Simulation summary

Within DFT-r2SCAN, Cs₂TeI₃Cl₃ (space group Fmm2, orthorhombic) is found to have a me* of 0.48 m_0.

Within MACE-MPA-0 (machine-learned potential), TaRhCoZn (space group I4̄m2, tetragonal) is found to have an incompressibility of 223 GPa.

Au₇Si (space group Fm3̄m, cubic) was studied in TM, where its calculated bandgap equals 0.00 eV.

In₂Al₃As₄Sb (space group R3m, rhombohedral) was studied in DFT-PBEsol (remark: without LO-TO splitting), where its highest phonon wavenumber at q = 0 (without LO–TO splitting) equals 360 cm⁻¹.

CrB-type tantalum monoboride (uniaxial strain ∥ [001]: -0.75%) was studied in DFT-PBEsol (remark: without LO-TO splitting), where its highest phonon wavenumber at q = 0 (without LO–TO splitting) equals 638 cm⁻¹.

Within DFT-PBEsol, MgYScAl (space group F4̄3m, cubic) is found to have a Debye temperature (elastic) of 398.6 K.

Within r2SCAN+rVV10, Sn₂Ge₃S₂Se₃ (space group R3m, rhombohedral) is found to have an atomic volume of 23.6 A^3/atom.

Within SevenNet-l3i5+D3(BJ) (machine-learned potential), MgSnN2 (space group Cm) (remark: without LO-TO splitting) is found to have a highest phonon wavenumber at q = 0 (without LO–TO splitting) of 650 cm⁻¹.

Y₂RhCdAl₄ (space group Amm2, orthorhombic) was studied in DFT-r2SCAN, where its DOS within ~0.2 eV of EF equals 0.326 states/eV per atom.

Within DFT-PBEsol, Ba₂La₂InGa₃Al₄ (space group I4mm, tetragonal) (using the Ba₂Sr₂InGa₃Al₄ cell parameters) (remark: without LO-TO splitting) is found to have a highest phonon wavenumber at q = 0 (without LO–TO splitting) of 263 cm⁻¹.

lead(IV) sulfide (PbS₂) (space group I4/mcm, tetragonal) was studied in RPA@r2SCAN, where its formation energy equals -0.50 eV atom⁻¹.

Mn₅CoPt₂ (space group I4/mmm, tetragonal) was studied in SevenNet-l3i5 (machine-learned potential), where its G_Hill equals 74.07 GPa, its polycrystalline Young's modulus (Hill) equals 193.8 GPa, its maximum zone-centre phonon frequency ω_max of the modelled cell equals 234.7 cm⁻¹, its energy relative to the composition-weighted average of Co₃Pt and Mn₃Pt in their Pm3̄m forms equals -30.07 meV/atom, its Voigt-Reuss-Hill Poisson ratio ν_VRH equals 0.308 and its polycrystalline longitudinal elastic wave velocity vl equals 4.708 km s⁻¹.